DFT results

Task: estimate the PBE result for F6 Sc1 Zr1 (space group Fm3̄m, #225).
Answer: volume 18.0 Å³/atom

Task: estimate the r²SCAN+rVV10 result for Mg1 Mn1 Te3 V1 (space group P6̄c2, #188).
Answer: volume 24.3 Å³/atom

Task: estimate the r²SCAN result for Fe1 Ni1 Si2 (space group P2₁, #4).
Answer: volume 10.8 Å³/atom

Task: estimate the r²SCAN+rVV10 result for Cl1 Cr1 S1 (space group P2/c, #13).
Answer: volume 19.3 Å³/atom

Task: estimate the r²SCAN result for Fe1 Mn1 Te4 Tl3 (space group P1, #1).
Answer: volume 34.9 Å³/atom

Q: What does PBE give for Cs2 Gd1 H6 K1 (space group Fm3̄m, #225)?
A: The volume is 23.3 Å³/atom.

Q: What does r²SCAN+U give for Au1 F4 Ni1 (space group P1̄, #2)?
A: The volume is 13.1 Å³/atom.

Task: estimate the r²SCAN+rVV10 result for Ag2PtCl6 (space group R-3).
Answer: volume 22.1 Å³/atom